{"compound": "hydroxylated m-HfO2(-111) slab with 2.3 singly coordinated and 2.3 bridge-bonded OH groups per nm² of surface", "system": "C atom (bonded to H, N and 2 C; one of 2 alike) of intact adsorbed SiH3(NiPr2), surface coverage 0.76 nm⁻²", "method": "r2SCAN ΔSCF on r2SCAN+rVV10 geometries", "remark": "not checked against measurements", "initial-state part of the C 1s shift (relative to C bonded to H, N and 2 C in gaseous SiH3(NiPr2)) [eV]": 0.17}
{"compound": "hydroxylated hexagonal La2O3(0001) (10.0 OH/nm²)", "system": "C atom (in C6H6N; bonded to H and 2 C; one of 5 alike) of the adsorbed product of the step OH* + aniline → NHPh* + H2O, surface coverage 0.83 nm⁻²", "method": "r2SCAN ΔSCF on r2SCAN+rVV10 geometries", "remark": "not checked against measurements; one of several forms of this termination; the surface is metastable, as it has a lower form; the product may have lower forms", "initial-state part of the C 1s shift (relative to C bonded to H and 2 C in gaseous aniline, C-C 1.39 to 1.40 Å) [eV]": -0.61}
{"compound": "p(2×2) asymmetric-dimer reconstruction of clean Ge(100)", "system": "C atom (bonded to H and 2 C; one of 5 alike) of intact adsorbed aniline, surface coverage 0.78 nm⁻²", "method": "r2SCAN ΔSCF on r2SCAN+rVV10 geometries", "remark": "not checked against measurements", "initial-state part of the C 1s shift (relative to C bonded to H and 2 C in gaseous aniline, a mean over 5 such atoms) [eV]": 1.70}
{"compound": "SiO2 on 4H-SiC(11-20)", "system": "C atom (bonded to 1 C at 1.57 Å and 3 Si at 1.91 to 1.96 Å; 1.7 Å from the defect's centre; 5.2 Å into the 4H-SiC from the interface) at a Si vacancy (charge +1; spin moment 1 μB; 5.3 Å into the 4H-SiC from the interface) in a stack", "method": "PBEsol ΔSCF on HSE06 geometries", "remark": "atoms' shifts narrowly missed their lab check; one small model of the interface; atoms move off their sites", "initial-state C 1s binding energy shift relative to the same atom in the defect-free structure [eV]": 1.13, "final-state component of the C 1s CLS vs. the same atom in the defect-free cell [eV]": -0.09}
{"compound": "TiN(111) slab capped by a complete O plane in place of the next N plane, with one O–H bond per three capping O atoms", "system": "C atom (in C2H5Zn; bonded to 3 H and C) of the adsorbed product of the step O-H* + ZnEt2 → O-ZnEt* + C2H6, surface coverage 1.08 nm⁻²", "method": "r2SCAN ΔSCF on r2SCAN+rVV10 geometries", "remark": "not checked against measurements; an idealized termination; the product may have lower forms", "initial-state part of the C 1s shift (relative to C bonded to 3 H and C in gaseous ZnEt2, after adding the adsorbate-free surface's work function) [eV]": 0.01}